1. cubic silver(I) oxide (No. 224): MACE-MPA-0 (machine-learned potential) Hill-averaged shear modulus G_H 3.51 GPa, Young's modulus E in the Hill approximation 10.33 GPa, second-order elastic constant C11 65.05 GPa, second-order elastic constant C12 58.57 GPa, second-order elastic constant C44 3.70 GPa, polycrystalline Poisson's ratio ν (Hill average) 0.472
2. IrPtSi2(100) surface (No. 31), film thickness 7.1 Å: rev-vdW-DF2 γ_surf 2.25 J/m2
3. Rb2K2OBr2 (Imm2), Ba substituting for K (6-fold site), 25% Ba: PBEsol calculated largest gap near E_F 0.790 eV, calculated occupied-unoccupied gap 0.000 eV
4. wurtzite aluminum arsenide (No. 186): GFN1-xTB (tight binding) second-order elastic constant C44 22.10 GPa